Calculated properties

crystal & symmetry & system & functional & remark & result \\
\hline
HfZrO4 & Pc & Ta on Hf's site next to interstitial H, net spin 0 μB at charge 0 and 1 μB at charge -1, in a metastable form at charge -1 & HSE06 & such energies were too low in their lab check & vertical photoionization energy for electron emission from charge state -1 1.69 eV \\
monoclinic hafnium dioxide & P21/c & Ta_Hf–N_i pair, charge -3, spin 1/2, about C1 symmetry, nucleus: Ta with 6 O at 1.98 to 2.33 Å and 1 N at 2.10 Å, part of the defect and with the most spin & HSE06 & transition-metal guests' couplings missed their lab check; the orbital term is left out, and may be large; the isotropic part lacks core polarization; in a test radical the isotropic part was over 25% off the all-electron value & A_dip(¹⁸¹Ta) (A∥ = A_iso + 2A_dip) 54.0 MHz \\
gallium(III) arsenide & F-43m & Au substituting for Ga at the Ga core of a 90° Shockley partial, Burgers vector 1/6⟨112⟩, line along ⟨110⟩, glide plane (111), core structure: glide set, with the double-period reconstruction, one defect per 16.0 Å of line & HSE06 on r2SCAN geometries & the same calculation in r2SCAN missed its lab check in Si & E_b to the dislocation (E_b > 0 attractive), E_F at midgap, q_core = 0, q_bulk = -1 1.42 eV; binding energy to the dislocation in charge state 0 (positive = attractive) 1.74 eV \\
amorphous Ga2O3 & - & O atom (neighbours Ga at 1.85 Å (which has 4 O), Ga at 1.91 Å (5 O), Ga at 1.96 Å (5 O); 2.31 Å from the defect) at an O vacancy (charge +2; the missing O was bonded to 4 Ga; nearest metals Ga at 2.1 Å, Ga at 2.2 Å, Ga at 2.3 Å, Ga at 2.5 Å and Ga at 3.4 Å) & r2SCAN & such values missed their lab check; a learned potential made the glass & ¹⁷O C_Q 6.36 MHz; asymmetry parameter η of the electric field gradient tensor 0.73 \\
2H-tungsten(IV) selenide & - & H_i, spin-polarized, total moment 0 μB at charge state +1 and 1 μB at charge state 0 & HSE06 & from an extrapolated curve; such barriers missed their lab check, and real ones can be far lower & electron capture barrier E_b (classical, CCD, initial charge state q = +1) 0.01 eV; Marcus activation energy for electron capture by the defect in charge state +1 0.00 eV; E_b (Marcus), hole capture, q = 0 0.64 eV \\
ordered Mg0.5Zn0.5Se & P-4m2 & Ca_Zn, ordered compound, μ_i set to the pure elements & HSE06 & not checked against measurements & formation energy for E_F in the middle of the band gap -1.63 eV; stable charge state q at midgap E_F 0.00 e; ΔE_f(q = 0) with the Fermi energy at the VBM -1.63 eV \\
rutile stannic oxide & - & Mn_Sn, charge -1, spin 2, about C2h symmetry, nucleus: Sn with 6 O at 2.00 to 2.08 Å, 3.71 Å from the atom with the most spin, mean of 2 alike & HSE06 & rough, as it's sensitive to the k-mesh; the isotropic part lacks core polarization & smallest-magnitude principal value of the ¹¹⁹Sn hyperfine tensor -26.0 MHz; A(¹¹⁹Sn) principal value (middle in magnitude) -26.7 MHz; principal ¹¹⁹Sn hyperfine coupling constant of largest magnitude -29.7 MHz \\
ruthenium monosilicide & Pm-3m & under (110)[1-10] shear, all other stress components relaxed & r2SCAN & not checked against measurements; approximate; only a few wavevectors were tested & true stress at the onset of the first instability (soft phonon mode) 19.9 GPa; engineering shear strain at which the crystal first becomes unstable 12.0 % \\
CHCHCCHCHCHC adsorbed on the NiSi (010) facet terminated by nickel and silicon (b axis shortest, c axis longest) & - & - & RPBE//rev-vdW-DF2 & the same calculation in rev-vdW-DF2 missed its lab check; the surface itself rearranges & ΔE_f [CH4(g)/H2(g) reference] 8.87 eV \\
wurtzite AlN & P63mc & Ga on Al's site next to Zr on Al's site, charge 0, spin 1/2, about Cs symmetry, nucleus: Al with 4 N at 1.87 to 1.93 Å, 2.93 Å from the atom with the most spin, mean of 2 alike & HSE06 & the isotropic part lacks core polarization & a_iso(²⁷Al) 4.40 MHz; ²⁷Al anisotropic hyperfine constant b (A∥ = a + 2b) -0.63 MHz \\
amorphous oxide of In and Zn in the atomic ratio 1:3 & - & In atom (bonded to 5 O; 2.98 Å from the defect) at an O vacancy holding two H (charge +2; as one H on metal and a hydroxyl; the missing O was bonded to 1 In and 3 Zn; nearest metals In at 1.9 Å, Zn at 2.2 Å, Zn at 2.2 Å, Zn at 2.3 Å and In at 3.3 Å) & r2SCAN & such values missed their lab check, which had only other elements; a learned potential made the glass; the sign means little, as η is near 1 & ¹¹⁵In quadrupolar coupling constant C_Q 84 MHz; asymmetry parameter η of the electric field gradient tensor 0.90 \\
an extra F atom in amorphous Al60Ti40 & - & in one cell, at the highest saddle of the easiest endless path, with nearby atoms Al 1.84, Ti 2.12, Al 2.20 Å away & r2SCAN & a learned potential made the glass & imaginary wavenumber of F with the host held fixed, lowest of its three modes 166 cm-1; frequency of the second-lowest of the three fluorine vibrational modes with the host held fixed 183 cm-1; highest of the three local vibrational mode (LVM) frequencies of F in the frozen host 355 cm-1 \\
wurtzite GaN with Mg on 16.7% of the cation sites and Sn on 16.7% of the cation sites & - & stress-free, one quasi-random Ga32Mg8Sn8N48 cell, uniform polarization reversal through the layered hexagonal structure & r2SCAN+rVV10 & this method missed its lab check; real films switch at far lower fields & homogeneous-switching coercive field from the path's steepest slope, forward 32.2 MV/cm; E_c (intrinsic, max. path slope, backward) 32.1 MV/cm \\
amorphous multicomponent oxide with In, Ga and Zn cations in a mole ratio of 1:4:1 & - & O atom (neighbours Ga at 1.84 Å (which has 5 O), Ga at 2.09 Å (6 O), In at 2.20 Å (5 O), Ga at 2.25 Å (4 O); 2.43 Å from the defect) at an O vacancy (charge 0; the missing O was bonded to 3 Ga; nearest metals Ga at 1.5 Å, Ga at 1.7 Å, Ga at 2.3 Å, Ga at 3.1 Å and Zn at 3.1 Å), 1 eV smearing, energy calibration from the experimental ZnO peak position & LAK with a full core hole on r2SCAN geometries & such values missed their lab check; a learned potential made the glass & O K-edge absorption onset at a cross section of 0.25 Mb 531.79 eV; centre of gravity of the oxygen K-edge X-ray absorption spectrum over 528–548 eV 538.75 eV; 1st peak energy in O K-XANES (of 4 peaks) 533.4 eV; energy position of oxygen K-edge XANES peak 2 of 4 535.4 eV; O K-edge absorption peak energy (3rd of 4 peaks) 539.6 eV; oxygen K-edge absorption peak energy (4th of 4 peaks) 545.2 eV \\
Cl at the coincidence interface of Ru(0001) with Ta-terminated WC-type TaN(0001) & - & one solute atom per 1.01 nm², matched at 16:13 surface cells, rotated by 13.9°, TaN strained by 2.2% and 2.2% & r2SCAN & this method missed its lab check; an idealized interface, with no sites tried inside the TaN; the host has moments that may be an artifact; the conductor would break within itself first & solute-induced change in the work of separation per solute atom in the Rice-Wang model, solute on the TaN side after fracture (negative = embrittling) -6.33 eV; W_sep(segregated) − W_sep(clean) per unit area, solute on the TaN fracture surface -1.00 J/m^2 \\
CF2 adsorbed on bare GaP(110) & - & coverage 0.80 per nm², intact & HSE06-D3//r2SCAN+rVV10 & the same calculation in r2SCAN+rVV10 missed its lab check; a bond of the surface opens & adsorption energy, defined as E(adsorbate/surface) − E(surface) − E(free adsorbate) -1.31 eV \\
γ-InSe (R3m) doped with P on 6.25% of the Se sites (1.1×10²¹ cm⁻³) & - & bulk layered crystal, periodic neutral dopants, site beside 3 In (lower half of its layer, along z), undoped r2SCAN+rVV10 lattice, site symmetry 3m, no SOC & LAK on r2SCAN+rVV10 geometries & not checked against measurements; another form is close in energy, and other methods may prefer it & penetration of the Fermi level into the valence band 0.332 eV; depth of the Fermi level below the CBM 1.348 eV \\
S at the symmetric tilt GB in hcp Ru with boundary plane (20-21) and tilt axis [1-210] & - & sitting substitutionally on Ru positions, solute excess counted as 1.39 solute atoms per nm² & r2SCAN + Landauer transport & this method missed its lab check on pure metals' clean boundaries; may not be converged & impurity-induced excess boundary resistance (resistance × area) 0.061 fΩ m²; area-specific resistance 0.527 fΩ m²; average electron reflection coefficient 44.2 %; areal Landauer conductance 0.8385 ×10¹⁵ S/m² \\
amorphous multicomponent oxide with In, Ga and Zn cations in a mole ratio of 1:1:2 & - & O atom (of a hydroxyl; neighbours Zn at 2.01 Å (which has 4 O), Zn at 2.02 Å (4 O), Zn at 2.03 Å (3 O); H at 0.987 Å; 0.99 Å from the defect) at interstitial H (charge -1; as a hydroxyl; nearest metals Zn at 2.4 Å, Zn at 2.4 Å, Zn at 2.5 Å, Zn at 2.8 Å and In at 2.9 Å) & HSE06 on r2SCAN geometries & such values missed their lab check; a learned potential made the glass; it may ionize in a larger cell; metals trap two of the electrons, and in HSE06 such forms are almost never as stable as charge +1; includes a lasting rearrangement of the glass & ¹⁷O C_Q -5.36 MHz; asymmetry parameter η of the electric field gradient tensor 0.17 \\
amorphous oxide of In and Zn in the atomic ratio 1:2 & - & In atom (bonded to 5 O; 2.91 Å from the defect) at interstitial H (charge -1; as H on metal; nearest metals Zn at 1.7 Å, Zn at 1.8 Å, In at 2.9 Å, Zn at 3.0 Å and Zn at 3.2 Å) & r2SCAN & such values missed their lab check, which had only other elements; a learned potential made the glass; usually not the lowest form at this charge & ¹¹⁵In quadrupolar coupling constant C_Q -181 MHz; asymmetry parameter η of the electric field gradient tensor 0.42 \\
hexagonal gallium(III) nitride & - & Mn_Ga–Sc_Ga pair, charge +2, spin 1, about Cs symmetry, nucleus: Ga with 4 N at 1.92 to 2.08 Å, 3.19 Å from the atom with the most spin & HSE06 & the isotropic part lacks core polarization & isotropic hyperfine parameter a(⁶⁹Ga) 23.5 MHz; ⁶⁹Ga anisotropic hyperfine parameter b (A∥ = a + 2b) 1.75 MHz \\
4H-carborundum & - & Ti_Si–H_i pair, cubic-like Si lattice site (k), N↑ − N↓ = 1 at charge 0 and 0 at charge -1 (moments in μB), local-minimum but not lowest-energy structure at charge 0 & HSE06 & one charge is never the lowest (negative U) & configuration-coordinate difference ΔQ between the q = 0 and q = -1 equilibrium geometries 1.14 amu^½ Å; largest atomic displacement between the 0 and -1 charge states 0.13 Å \\
the reaction Zn(C2H5)2* → Zn(C2H5)* + C2H5* on Mo(110) precovered with 2.3 acac per nm² & - & 1.75 nm² cell, acac: acetylacetonate & optB88-vdW//rev-vdW-DF2 & the same calculation in rev-vdW-DF2 missed its lab check on clean surfaces' barriers; the layer has a lower arrangement that the search missed & E_TS relative to the gas-phase reactant -1.09 eV \\
vanadium metal & Im-3m & F_i, energetically preferred site, F with 6 neighboring V & r2SCAN & run without spin, though r2SCAN would give the crystal moments; rough, from a coarse k-mesh & relaxation volume 8.3 Å³ \\
(001)-oriented polar orthorhombic Hf0.5Zr0.5O2 (space group Pca2_1) between short-circuited (110)-oriented molybdenum electrodes & - & 8-cation-plane ordered alloy film, Mo (bcc) strained to match, abrupt contacts, up-polarized single-domain state, P vs. cubic fluorite, top contact with 1/2 added H per terminal cation & TASK on r2SCAN+rVV10 geometries & not checked against measurements & out-of-plane electric field in the film (negative when opposite to the polarization) 1.8 MV/cm \\
bixbyite indium sesquioxide & Ia-3 & Zn_In–V_In pair, at In sites with 6 O neighbors (average 2.18 Å) and 6 O neighbors (average 2.19 Å), spin moment 2 μB in the 0 charge state and 1 μB in the -1 charge state & r2SCAN & the carrier changes its orbital on the way; one vibration describes it poorly; the host also self-traps holes; from an extrapolated curve; such barriers missed their lab check, and real ones can be far lower & classical thermal barrier for hole capture from the 1D configuration-coordinate model, starting charge state -1 0.02 eV \\
the reaction SiH3CH3* → SiH2CH3* + H* on Ni-terminated δ-Ni2Si(100) (axes b < a < c) precovered with 5.7 Cl per nm² & - & 1.05 nm² cell & harmonic transition-state theory on optB88-vdW//rev-vdW-DF2 & the same calculation in rev-vdW-DF2 missed its lab check on clean surfaces' barriers; the saddle is mainly another motion than the bond's breaking & 200 °C forward rate constant, log10(k/s⁻¹) 9.0; 300 °C forward rate constant, log10(k/s⁻¹) 9.7; 400 °C forward rate constant, log10(k/s⁻¹) 10.3; log10 of the reactive sticking probability at 300 °C, assuming no blocking by the layer 0.0 \\
gaseous Ru(CH3O)2F3 & - & - & ωB97M-V//ωB97X-D3(BJ) & a ground state's spin is unsure & ground-state spin multiplicity (2S+1) 2 \\
bare gold (111) substrate & - & band of the umbrella of CH3 bonded to Si (3 modes per cell) at the reacting site after the step SiMe3(NMe2) → SiMe3* + NMe2*, cell area 1.2 nm² & rev-vdW-DF2 & such values missed their lab check in r2SCAN+rVV10; the real surface's full reconstruction is left out; the product may have lower forms & intensity-weighted ⟨ν̃_harm⟩ 1225 cm-1 \\
a-As2Se3 & - & reaction As-Se + HF → As-F + H-Se of one molecule with one As-Se bond, one site picked for a low-lying product, d(As–Se) = 2.43 Å, ∠As–Se–As = 88°, attacked As bound to 3 Se, leaving Se to 2 As & transition-state theory on r2SCAN+rVV10 & not checked against measurements; a learned potential made the glass; other bonds change too; the highest of 3 saddles; no tunnelling or back reaction & log10 of the attempt frequency in s⁻¹ at 900 °C, including the zero-point energy factor 12.7 \\
gas-phase DEA channel Mn(CF3)(CO)4 + e⁻ → Mn(CO)4 + CF3⁻ & - & - & PBE0-D3(BJ)//ωB97X-D3(BJ) & not checked against measurements; a ground state's spin is unsure & thermochemical threshold at 0 K 0.95 eV \\
α-cristobalite SiO2(101) with a single-silanol density of 4.9 nm⁻² & - & band of the antisymmetric Si-O stretch of O bonded to two Si (one mode per cell) at the reacting site before the step O-SiMe3* + SiH(NMe2)3 → O-SiH(NMe2)2* + SiMe3(NMe2) (earlier: SiMe3(NMe2) binds at O-H and loses NMe2 as HNMe2), cell area 1.6 nm² & r2SCAN+rVV10 & such values missed their lab check in r2SCAN+rVV10 & harmonic frequency ω 1084 cm-1; ω_harm (D in place of H) 1084 cm-1 \\